DFT results

Within r²SCAN, the (211) twin boundary in θ-CuAl2 with Ni at the Cu site (boundary loaded with 1.36 solute atoms per nm²) (remark: may include another fault beside the boundary) is found to have a nearest-neighbor Ni-Al distance (shortest) of 2.40 Å, a nearest-neighbor Ni-Cu distance (shortest) of 2.44 Å, a Bader charge on the nickel solute of -3.18 e and a Δδn (normal expansion, relative to clean GB) of -0.03 Å.